Calculated properties

Calculations on an O atom (bonded to 1 In, 1 Ga and 1 Zn; 3.07 Å from the defect) at an O vacancy (charge +2; the missing O was bonded to 3 In and 1 Zn; nearest metals In at 2.2 Å, In at 2.4 Å, Zn at 2.5 Å, In at 2.5 Å and Zn at 3.1 Å) in amorphous InGaZnO4 with r2SCAN meta-GGA (remark: not checked against measurements; a learned potential made the glass; without the cell's charged background, about 0.2 eV higher per unit of positive charge; with the core hole its sign may differ) yield an initial-state O 1s binding-energy shift (relative to its element's mean in the defect-free film) of -0.08 eV and an initial-state O 1s binding-energy shift (relative to the same atom without the defect) of 0.30 eV.